chalcopyrite BeSiAs$_{2}$ / r2SCAN with the gap of HSE06, with independent particles / extinction coefficient κ of the film at a wavelength of 193 nm 2.97 / n$_{film}$(193 nm) 1.92
AgGa5Te8 in P-42m / r2SCAN+rVV10 / modulus of elasticity in shear 18 GPa / tensile modulus 47 GPa
BaGa2GeSe6 in P1 / r2SCANh, of the electrons alone, at long wavelengths / birefringence δ 0.089 / refractive index n 2.463
Sr$_{3}$ZnGa in Cmcm, no. 63 / r2SCAN+rVV10 / E$_{p}$,mid/E$_{p}$,max of the three principal plasma energies 0.88 / flat-surface solar absorptance 36 % / visible light transmittance of a film 10 nm thick 43 % / plasmonic quality factor −ε$_{1}$/ε$_{2}$ at 633 nm 0.77 / optical reflectivity at a wavelength of 633 nm 64 % / reflectance difference between polarizations at 633 nm 4 points